Computed values

| compound | symmetry | case | functional | remark | result |
|---|---|---|---|---|---|
| In3P2Sb | P3m1 | - | AM05 | doubtful | elastic constant C44 23.70 GPa; Poisson's ratio (Hill average) 0.310; Vickers hardness (empirical estimate) 3.502 GPa; longitudinal speed of sound in a polycrystal 4.080 km/s; transverse speed of sound in a polycrystal 2.143 km/s; elastic Debye temperature 232.4 K |
| tetragonal Co4PtFe3 | P4/mmm | - | EAM (force field) | - | elastic constant C44 133.9 GPa; Poisson's ratio (Hill average) 0.341 |
| trigonal ZrSe2 (zirconium(IV) selenide) | P-3m1 | - | DFT-LDA | - | elastic constant C44 13.60 GPa; Poisson's ratio (Hill average) 0.207 |
| VSnS4 | P-3m1 | - | PBE+D3(BJ) | - | elastic constant C44 13.54 GPa; largest spin moment on one atom 1.017 μB |
| trigonal Hf3S4Se2 | P-3m1 | P-3m1-ordered, unlike-pair fraction 33% | PET-MAD-S 1.6+D3(BJ) (machine-learned potential) | - | elastic constant C44 8.32 GPa |
| tetragonal MoW3S12 | P4/mmm | - | PET-MAD-S 1.6 (machine-learned potential) | - | elastic constant C44 14.15 GPa |
| tetragonal Co8Nb3Ti | P-4m2 | - | MACE-MPA-0 (machine-learned potential) | - | elastic constant C44 74.66 GPa |
| K4PCl | P-6m2 | - | PET-MAD-S 1.6 (machine-learned potential) | - | elastic constant C44 8.71 GPa; Poisson's ratio (Hill average) 0.307; longitudinal speed of sound in a polycrystal 3.545 km/s; transverse speed of sound in a polycrystal 1.871 km/s; elastic Debye temperature 197.7 K |